Relaxed structures from a DFT study of a free-standing (100) film of 6 cation layers cut from polar orthorhombic (Pca21) Hf0.5Zr0.5O2; polar axis c, Hf and Zr in alternate planes, 1×2 cell, bare, doped with 1 Ba for Hf and 1 O vacancy per 51 Å² cell

They can include metastable forms, forms that only their symmetry keeps from distorting, and reference structures, such as a clean host or a free molecule. Many lattices were held, and may come from another functional. Learned potentials proposed many of the starting structures, and made any amorphous part.

A film (1 Ba, 11 Hf, 47 O and 12 Zr atoms), relaxed in r2SCAN+rVV10:
71
Lattice="5.0387 0 0 0 10.1229 0 0 0 29.3" pbc="T T F"
O 2.507 2.402 7.043
O 2.506 7.452 7.017
O 0.012 0.056 7.192
O 0.01 5.108 7.19
Zr 1.304 3.706 7.936
Zr 1.311 8.763 7.918
Hf 3.747 6.29 8.139
Hf 3.752 1.227 8.152
O 4.853 2.771 8.825
O 4.85 7.834 8.798
O 2.428 4.968 9.077
O 2.431 10.024 9.062
O 2.441 7.489 9.612
O 2.444 2.426 9.65
O 4.82 0.327 9.919
O 4.822 5.385 9.914
Zr 3.751 8.766 10.548
Zr 3.755 3.709 10.562
Hf 1.362 6.24 10.836
Hf 1.343 1.183 10.859
O 0.34 7.952 11.424
O 0.325 2.893 11.461
O 2.702 4.97 11.85
O 2.688 10.033 11.836
O 2.69 2.427 12.246
O 2.715 7.488 12.18
O 0.302 0.39 12.592
O 0.328 5.452 12.58
Zr 1.338 3.685 13.212
Zr 1.357 8.75 13.181
Hf 3.711 1.152 13.523
Hf 3.723 6.216 13.482
O 4.731 7.977 14.046
O 4.734 2.902 14.1
O 2.384 4.952 14.528
O 2.369 10.018 14.522
O 2.371 7.475 14.765
O 2.366 2.406 14.893
O 4.752 0.411 15.243
O 4.76 5.429 15.205
Zr 3.729 8.737 15.812
Zr 3.742 3.667 15.86
Hf 1.399 6.182 16.073
Hf 1.321 1.156 16.213
O 0.373 7.93 16.635
O 0.326 2.916 16.795
O 2.66 9.986 17.145
O 2.703 4.933 17.191
O 2.786 7.418 17.373
O 2.688 2.404 17.614
O 0.221 0.228 17.839
O 0.338 5.506 17.78
Zr 1.309 8.579 18.405
Zr 1.34 3.881 18.55
Hf 3.649 1 18.751
Hf 3.733 6.19 18.837
O 0.056 2.457 19.436
O 4.744 7.857 19.47
O 2.21 9.969 19.663
O 2.694 4.739 19.849
O 2.279 7.386 19.938
O 0.101 5.01 20.202
O 2.631 2.207 20.375
O 4.59 0.183 20.616
Zr 4.14 3.443 20.881
Zr 3.441 8.669 21.087
Hf 1.234 1.003 21.236
Ba 1.233 6.348 22.05
O 0.332 2.595 22.194
O 3.893 7.207 22.283
O 2.045 9.668 22.26

A film (1 Ba, 11 Hf, 47 O and 12 Zr atoms), relaxed in r2SCAN+rVV10:
71
Lattice="5.0387 0 0 0 10.1229 0 0 0 29.3" pbc="T T F"
O 2.464 2.412 7.046
O 2.464 7.465 7.021
O 5.008 0.066 7.196
O 5.006 5.119 7.192
Zr 1.262 3.717 7.939
Zr 1.269 8.775 7.925
Hf 3.706 6.301 8.141
Hf 3.709 1.238 8.155
O 4.81 2.782 8.826
O 4.809 7.843 8.802
O 2.386 4.98 9.078
O 2.388 10.038 9.068
O 2.4 7.502 9.614
O 2.401 2.439 9.652
O 4.78 0.337 9.92
O 4.781 5.395 9.914
Zr 3.713 3.721 10.564
Zr 3.711 8.776 10.552
Hf 1.321 6.251 10.836
Hf 1.303 1.193 10.86
O 0.301 7.963 11.426
O 0.283 2.903 11.462
O 2.661 4.982 11.85
O 2.65 10.045 11.839
O 2.65 2.439 12.246
O 2.677 7.499 12.181
O 0.264 0.4 12.593
O 0.287 5.461 12.577
Zr 1.298 3.697 13.211
Zr 1.321 8.761 13.183
Hf 3.673 1.162 13.524
Hf 3.685 6.226 13.482
O 4.695 7.985 14.047
O 4.697 2.91 14.1
O 2.346 4.961 14.526
O 2.332 10.028 14.523
O 2.336 7.484 14.765
O 2.329 2.415 14.894
O 4.716 0.418 15.242
O 4.725 5.435 15.202
Zr 3.694 8.746 15.813
Zr 3.705 3.675 15.859
Hf 1.363 6.19 16.071
Hf 1.286 1.163 16.213
O 0.338 7.937 16.634
O 0.288 2.921 16.796
O 2.624 9.993 17.145
O 2.666 4.94 17.189
O 2.75 7.424 17.373
O 2.651 2.411 17.617
O 0.184 0.232 17.837
O 0.301 5.511 17.777
Zr 1.273 8.584 18.404
Zr 1.303 3.887 18.547
Hf 3.615 1.006 18.751
Hf 3.696 6.193 18.834
O 0.026 2.46 19.438
O 4.711 7.858 19.468
O 2.179 9.974 19.661
O 2.663 4.738 19.846
O 2.246 7.39 19.936
O 0.07 5.013 20.2
O 2.605 2.207 20.383
O 4.56 0.185 20.612
Zr 4.112 3.446 20.884
Zr 3.412 8.671 21.082
Hf 1.204 1.005 21.237
Ba 1.203 6.352 22.048
O 0.302 2.596 22.197
O 3.863 7.209 22.279
O 2.013 9.667 22.257

A film (1 Ba, 11 Hf, 47 O and 12 Zr atoms), relaxed in r2SCAN+rVV10:
71
Lattice="5.0387 0 0 0 10.1229 0 0 0 29.7" pbc="T T F"
O 4.869 0.937 7.01
O 4.871 6.01 6.997
O 2.349 3.261 7.221
O 2.355 8.334 7.22
Zr 1.115 4.764 7.875
Zr 1.116 9.823 7.891
Hf 3.665 2.092 8.162
Hf 3.668 7.158 8.156
O 4.906 3.545 8.742
O 4.914 8.6 8.763
O 2.549 0.569 9.083
O 2.552 5.632 9.062
O 0.049 0.921 9.638
O 0.053 5.985 9.623
O 2.752 2.946 9.974
O 2.744 8.015 9.967
Zr 3.982 4.501 10.527
Zr 3.981 9.558 10.543
Hf 1.475 1.711 10.899
Hf 1.47 6.778 10.89
O 0.249 3.255 11.402
O 0.229 8.302 11.435
O 2.538 5.249 11.842
O 2.542 0.18 11.869
O 0.004 0.592 12.268
O 0.003 5.661 12.251
O 2.336 2.564 12.679
O 2.35 7.64 12.665
Zr 1.085 4.122 13.194
Zr 1.083 9.175 13.216
Hf 3.596 1.296 13.598
Hf 3.608 6.379 13.585
O 4.825 2.856 14.066
O 4.858 7.903 14.133
O 2.543 4.85 14.532
O 2.529 9.895 14.583
O 0.029 0.193 14.921
O 0.047 5.271 14.909
O 2.722 7.245 15.34
O 2.731 2.162 15.368
Zr 3.984 3.725 15.845
Zr 3.997 8.767 15.914
Hf 1.479 0.873 16.273
Hf 1.493 5.969 16.271
O 0.209 2.413 16.753
O 0.188 7.459 16.87
O 2.58 4.467 17.171
O 2.523 9.489 17.258
O 0.046 4.818 17.57
O 5.009 9.936 17.581
O 2.446 6.887 17.992
O 2.302 1.726 18.085
Zr 0.977 3.186 18.523
Zr 1.117 8.429 18.586
Hf 3.697 5.643 18.848
Hf 3.598 0.448 19.065
O 4.759 2.058 19.584
O 0.198 6.855 19.603
O 2.396 4.197 19.678
O 2.609 8.988 19.901
O 0.062 9.469 20.156
O 4.908 4.423 20.353
O 2.951 6.424 20.716
O 2.662 1.41 20.836
Zr 3.415 3.163 21.06
Zr 4.063 8.055 21.239
Hf 1.265 5.595 21.273
O 2.178 4.1 22.32
O 0.541 7.086 22.288
Ba 1.356 10.062 22.43
O 3.664 9.232 22.703

A film (1 Ba, 11 Hf, 47 O and 12 Zr atoms), relaxed in r2SCAN+rVV10:
71
Lattice="5.0387 0 0 0 10.1229 0 0 0 29.6" pbc="T T F"
O 2.412 2.335 6.993
O 2.42 7.404 7.02
O 4.96 5.058 7.169
O 4.954 10.112 7.159
Zr 1.215 3.642 7.899
Zr 1.211 8.711 7.905
Hf 3.654 1.169 8.111
Hf 3.662 6.229 8.131
O 4.752 2.712 8.78
O 4.771 7.769 8.801
O 2.343 4.902 9.038
O 2.339 9.968 9.042
O 2.338 2.369 9.588
O 2.365 7.423 9.631
O 4.733 0.261 9.881
O 4.737 5.322 9.897
Zr 3.647 3.647 10.525
Zr 3.674 8.71 10.538
Hf 1.263 1.119 10.813
Hf 1.254 6.188 10.837
O 0.225 2.82 11.421
O 0.253 7.903 11.436
O 2.589 4.912 11.815
O 2.603 9.974 11.804
O 2.614 2.371 12.153
O 2.629 7.429 12.233
O 0.224 0.328 12.559
O 0.204 5.392 12.565
Zr 1.239 3.633 13.155
Zr 1.278 8.697 13.183
Hf 3.636 1.125 13.457
Hf 3.633 6.149 13.521
O 4.622 2.868 14.076
O 4.697 7.874 14.088
O 2.274 4.91 14.498
O 2.312 9.97 14.465
O 2.207 2.376 14.709
O 2.311 7.412 14.879
O 4.683 0.276 15.189
O 4.706 5.41 15.26
Zr 3.519 3.69 15.818
Zr 3.718 8.638 15.802
Hf 1.284 1.096 16.026
Hf 1.255 6.202 16.257
O 4.899 2.52 16.787
O 0.329 8.037 16.848
O 2.699 10.003 17.019
O 2.439 2.415 17.21
O 2.681 5.035 17.179
O 2.717 7.544 17.606
O 0.204 5.514 17.898
O 0.515 0.426 17.985
Hf 3.745 1.252 18.164
Zr 1.458 8.849 18.661
Zr 3.69 6.236 18.818
Ba 0.972 3.439 18.99
O 3.053 9.999 19.539
O 0.114 7.601 19.636
O 3.515 2.371 19.918
O 2.445 5.094 20.018
O 2.632 7.651 20.366
O 0.66 10.048 20.587
O 4.891 5.095 20.796
Hf 2.22 1.048 21.09
Zr 4.2 8.812 21.222
Hf 1.251 6.45 21.313
Zr 3.273 4.134 21.576
O 1.743 2.813 21.829
O 3.245 0.05 22.34
O 0.166 7.659 22.407
O 2.436 5.518 22.607

A film (1 Ba, 11 Hf, 47 O and 12 Zr atoms), relaxed in r2SCAN+rVV10:
71
Lattice="5.0387 0 0 0 10.1229 0 0 0 29.6" pbc="T T F"
O 2.701 7.474 7.01
O 2.723 2.457 7.078
O 0.217 0.087 7.175
O 0.196 5.111 7.173
Zr 1.509 8.795 7.911
Zr 1.494 3.747 7.96
Hf 3.947 6.312 8.123
Hf 3.97 1.255 8.155
O 0.025 7.836 8.798
O 0.052 2.766 8.891
O 2.662 10.047 9.019
O 2.633 5.004 9.075
O 2.64 7.526 9.606
O 2.664 2.452 9.699
O 0.025 0.312 9.89
O 0.007 5.364 9.872
Zr 3.939 8.806 10.545
Zr 3.973 3.736 10.594
Hf 1.553 6.265 10.804
Hf 1.521 1.223 10.876
O 0.477 7.915 11.453
O 0.481 2.869 11.579
O 2.883 5.01 11.823
O 2.858 10.07 11.783
O 2.875 7.517 12.177
O 2.907 2.488 12.31
O 0.486 5.427 12.509
O 0.45 0.327 12.552
Zr 1.502 8.736 13.187
Zr 1.573 3.785 13.255
Hf 3.951 1.178 13.523
Hf 3.929 6.276 13.457
O 4.889 7.954 14.124
O 0.276 2.617 14.345
O 2.53 10.103 14.391
O 2.668 5.023 14.52
O 2.472 7.507 14.778
O 2.824 2.52 14.907
O 0.063 5.251 15.017
O 4.889 0.256 15.266
Hf 1.457 1.353 15.834
Zr 3.779 8.766 15.907
Zr 4.093 3.791 16.04
Hf 1.567 6.13 16.105
O 0.21 7.568 16.773
O 2.258 9.986 16.93
O 0.237 2.412 17.055
O 2.752 4.817 17.15
O 2.64 7.505 17.322
O 2.717 2.304 17.572
O 0.331 4.915 17.556
O 4.537 9.658 17.999
Zr 1.3 8.751 18.213
Zr 1.464 3.569 18.525
Hf 3.649 1.1 18.904
Ba 4.077 6.44 18.993
O 2.002 0.036 19.601
O 4.954 2.567 19.672
O 2.301 4.893 19.946
O 1.538 7.636 20.021
O 2.459 2.347 20.349
O 4.402 0.03 20.69
Hf 0.853 1.334 21.234
O 4.768 5.367 21.287
Zr 2.771 8.993 21.298
Zr 3.692 3.654 21.473
Hf 1.612 5.915 21.54
O 2.779 7.348 22.321
O 1.813 0.07 22.406
O 4.865 2.436 22.444
O 2.305 4.418 22.59

A film (1 Ba, 11 Hf, 47 O and 12 Zr atoms), relaxed in r2SCAN+rVV10:
71
Lattice="5.0387 0 0 0 10.1229 0 0 0 29.5" pbc="T T F"
O 2.669 2.337 6.998
O 2.497 7.285 7.095
O 5.026 4.959 7.317
O 0.035 10.034 7.311
Zr 1.411 3.602 7.923
Zr 1.313 8.595 8.012
Hf 3.796 1.15 8.185
Hf 3.754 6.184 8.259
O 0.124 2.474 8.924
O 4.768 7.797 8.929
O 2.379 10.001 9.031
O 2.408 4.893 9.124
O 2.625 2.421 9.527
O 2.328 7.433 9.685
O 4.792 5.338 10.041
O 4.626 0.308 10.285
Hf 1.341 1.332 10.636
Zr 3.68 3.711 10.717
Zr 3.598 8.695 10.664
Hf 1.249 6.261 11.017
O 0.156 2.75 11.587
O 0.213 7.953 11.579
O 2.102 9.908 11.778
O 2.483 2.458 12.044
O 2.666 4.985 11.968
O 2.705 7.444 12.299
O 0.326 5.525 12.737
Ba 3.981 0.979 13.311
Zr 1.358 3.688 13.353
Zr 1.393 8.562 13.419
Hf 3.71 6.179 13.703
O 4.613 8.11 14.142
O 4.639 3.294 14.162
O 2.294 4.977 14.672
O 2.047 9.946 14.691
O 2.215 2.44 14.937
O 2.329 7.421 14.954
O 4.651 5.612 15.443
O 4.627 0.389 15.606
Zr 3.647 3.642 15.951
Zr 3.683 8.76 16.042
Hf 1.315 1.113 16.304
Hf 1.313 6.189 16.355
O 0.265 2.904 16.85
O 0.296 7.968 16.87
O 2.664 4.915 17.3
O 2.64 9.975 17.344
O 2.628 2.358 17.652
O 2.626 7.429 17.678
O 0.265 5.404 18.034
O 0.287 0.36 18.102
Zr 1.263 3.644 18.636
Zr 1.269 8.735 18.69
Hf 3.671 1.11 18.949
Hf 3.667 6.157 18.949
O 4.731 2.783 19.553
O 4.741 7.82 19.559
O 2.331 4.912 19.879
O 2.374 9.971 19.916
O 2.375 2.349 20.431
O 2.382 7.413 20.444
O 4.793 0.154 20.678
O 4.76 5.233 20.655
Zr 3.695 3.673 21.39
Zr 3.701 8.735 21.409
Hf 1.271 1.07 21.529
Hf 1.258 6.128 21.508
O 0.004 2.49 22.278
O 0.011 7.544 22.288
O 2.433 4.868 22.476
O 2.45 9.938 22.502

A film (1 Ba, 11 Hf, 47 O and 12 Zr atoms), relaxed in r2SCAN+rVV10:
71
Lattice="5.0387 0 0 0 10.1229 0 0 0 29.5" pbc="T T F"
O 2.448 2.38 7.021
O 2.46 7.449 7.002
O 4.998 0.052 7.194
O 5.007 5.104 7.182
Zr 1.255 3.69 7.92
Zr 1.266 8.756 7.906
Hf 3.691 1.22 8.145
Hf 3.7 6.283 8.125
O 4.778 2.781 8.793
O 4.809 7.827 8.772
O 2.377 4.957 9.059
O 2.368 10.018 9.076
O 2.376 2.418 9.622
O 2.416 7.476 9.594
O 4.752 0.349 9.925
O 4.759 5.391 9.914
Zr 3.704 3.693 10.533
Zr 3.708 8.766 10.545
Hf 1.311 6.253 10.81
Hf 1.308 1.157 10.855
O 0.315 2.912 11.412
O 0.333 7.996 11.351
O 2.646 4.96 11.834
O 2.653 10.013 11.859
O 2.684 2.41 12.193
O 2.645 7.46 12.169
O 0.274 0.441 12.615
O 0.286 5.488 12.585
Zr 1.325 3.691 13.126
Zr 1.323 8.741 13.194
Hf 3.659 1.153 13.532
Hf 3.687 6.248 13.455
O 4.617 8.015 13.845
O 4.643 3.103 14.008
O 2.343 4.937 14.552
O 2.262 10.074 14.56
O 2.325 2.466 14.813
O 2.046 7.445 14.838
O 4.682 0.804 15.302
O 4.643 5.636 15.311
Zr 3.742 3.668 15.792
Zr 1.392 1.18 16.133
Hf 1.414 6.037 16.077
Ba 4.006 8.598 16.147
O 0.406 3.058 16.707
O 2.74 4.948 17.204
O 2.711 2.458 17.542
O 2.525 10.067 17.452
O 2.134 7.376 17.686
O 0.177 0.304 17.885
O 0.222 5.464 17.878
Zr 1.259 3.741 18.488
Hf 3.679 1.177 18.801
Hf 3.605 6.195 18.79
Zr 1.337 8.935 18.806
O 4.606 7.946 19.124
O 4.783 2.811 19.436
O 2.31 4.984 19.798
O 2.531 10.078 19.977
O 2.4 2.416 20.359
O 2.386 7.509 20.432
O 0.004 0.062 20.542
O 4.753 5.319 20.509
Zr 3.74 3.717 21.256
Zr 3.747 8.813 21.347
Hf 1.306 6.118 21.397
Hf 1.363 1.129 21.503
O 0.051 7.566 22.12
O 0.011 2.499 22.169
O 2.468 4.859 22.383
O 2.584 10.022 22.498

A film (1 Ba, 11 Hf, 47 O and 12 Zr atoms), relaxed in r2SCAN+rVV10:
71
Lattice="5.0387 0 0 0 10.1229 0 0 0 29.5" pbc="T T F"
O 4.978 0.05 7.006
O 2.737 2.712 7.035
O 4.899 5.184 7.101
O 2.331 7.474 7.05
Zr 1.313 3.933 7.762
Zr 1.18 8.876 7.904
Hf 3.835 1.347 8.044
Hf 3.645 6.366 8.13
O 0.382 2.466 8.607
O 4.724 7.907 8.782
O 2.415 0.064 8.901
O 2.36 5.031 9.097
O 4.883 0.237 9.69
O 2.326 7.624 9.661
O 2.984 2.409 9.809
O 4.785 5.492 9.793
Hf 1.276 1.426 10.44
Zr 3.639 8.931 10.468
Zr 3.759 3.997 10.779
Hf 1.186 6.396 10.867
O 0.599 3.165 11.052
O 0.21 8.187 11.417
O 2.669 0.255 11.729
O 2.541 5.285 11.881
O 2.581 7.807 12.338
O 0.33 0.734 12.384
O 0.002 5.687 12.429
O 3.486 2.946 12.622
Zr 1.173 9.061 13.092
Hf 3.654 1.166 13.361
Ba 1.051 3.604 13.469
Zr 3.56 6.379 13.539
O 4.772 8.075 14.089
O 2.379 10.09 14.485
O 2.467 5.108 14.816
O 4.922 0.48 14.962
O 2.858 2.346 15.127
O 4.872 5.393 15.166
O 2.459 7.587 15.167
Zr 3.859 8.96 15.795
Hf 1.469 1.154 16.149
Zr 3.719 3.973 16.112
Hf 1.346 6.258 16.24
O 0.36 2.849 16.511
O 0.084 7.802 16.821
O 2.57 9.871 17.183
O 2.432 4.871 17.367
O 0.072 0.208 17.657
O 2.487 2.238 17.778
O 4.94 5.09 17.806
O 2.318 7.25 17.957
Zr 1.09 3.563 18.559
Zr 1.012 8.689 18.569
Hf 3.567 0.879 18.857
Hf 3.506 5.978 19
O 4.741 2.456 19.443
O 4.768 7.491 19.549
O 2.37 9.631 19.8
O 2.271 4.588 19.894
O 4.877 9.926 20.377
O 2.455 1.973 20.489
O 4.777 4.894 20.577
O 2.52 6.995 20.7
Hf 1.291 0.709 21.442
Zr 3.709 3.335 21.359
Zr 3.78 8.415 21.367
Hf 1.261 5.753 21.565
O 0.01 2.097 22.195
O 0.062 7.24 22.295
O 2.525 9.636 22.418
O 2.445 4.458 22.494
